Task: estimate the LDA result for In3GaS4 [R3m].
Answer: calculated minimum direct band gap 0.584 eV

Task: estimate the GGA-PBEsol result for ZrPt6Si4 [P-6m2, No. 187].
Answer: ΔHf -0.8 eV atom⁻¹

Task: estimate the GGA-PBEsol result for HfTaNb [P3m1, No. 156].
Answer: DOS within ~0.2 eV of EF 1.284 states/eV per atom, ⟨vF⟩ 3.092 10⁵ m/s, Voigt–Reuss–Hill shear modulus 48.12 GPa, polycrystalline Young's modulus (Hill) 131.1 GPa, second-order elastic constant C11 221.9 GPa and second-order elastic constant C12 150.9 GPa

Q: What does r²SCAN give for KNbTe2 [P-6m2]?
A: The ΔHf is -0.8 eV atom⁻¹.

Task: estimate the GGA-PBEsol result for CuIr2 [P-3m1, No. 164].
Answer: B0 299 GPa

Task: estimate the AM05 result for ZnCd3Te4 [I-42m, No. 121].
Answer: calculated band gap 0.7 eV

Q: What does r²SCAN+rVV10 give for TaTiB4 [P6/mmm]?
A: The DOS within ~0.2 eV of EF is 0.222 states/eV per atom, the orientationally averaged unscreened plasma frequency is 7.150 eV, the ħω_p,ab is 7.125 eV, the c-axis unscreened plasma energy is 7.199 eV, the mean ρ0 × λ over crystal directions is 8.555 10⁻¹⁶ Ω m² and the (ρλ)_ab is 8.656 10⁻¹⁶ Ω m².

Task: estimate the AM05 result for Ag3PSe4 [P-43m, No. 215].
Answer: atomic volume 25 A^3/atom